Calculated properties

| compound | symmetry | system | method | median heat-carrier speed in the least thermally conductive direction [km/s] | median heat-carrier lifetime in the least thermally conductive direction [ps] |
|---|---|---|---|---|---|
| Sr2CuZnO2Se2 | P3m1, trigonal | at 300 K | r²SCAN | 1.6 | 15 |
| NaMnP | P4/nmm, tetragonal | at 300 K | r²SCAN | 1.9 | 12 |